SCAN run on WSnLi8O8 [P-1] (remark: doubtful: it includes the strain energy of another functional's geometry) finished: energy of mixing ΔE_mix (reference states: Li4WO4 and Li4SnO4, both in space group I4/m) = -73.92 meV/atom